Calculated properties

| compound | symmetry | theory | result |
|---|---|---|---|
| Ca<sub>2</sub>Sr | Immm, orthorhombic | r²SCAN | mean net atomic charge of Sr from Bader analysis 0.77 e; mean net atomic charge of Ca from Bader analysis -0.38 e |
| Ag<sub>4</sub>TeS<sub>4</sub> | I4/m, tetragonal | r²SCAN | mean net atomic charge of Ag from Bader analysis 0.45 e; mean net atomic charge of Te from Bader analysis 0.88 e; mean net atomic charge of S from Bader analysis -0.67 e |
| CeTl<sub>3</sub>Te<sub>3</sub> | P2<sub>1</sub>/m, monoclinic | r²SCAN+rVV10 | mean net atomic charge of Tl from Bader analysis 0.41 e; mean net atomic charge of Ce from Bader analysis 1.67 e; mean net atomic charge of Te from Bader analysis -0.97 e |
| CaPdGa11 | C2/m | r²SCAN | mean net atomic charge of Ca from Bader analysis 1.41 e; mean net atomic charge of Pd from Bader analysis -0.72 e; mean net atomic charge of Ga from Bader analysis -0.06 e |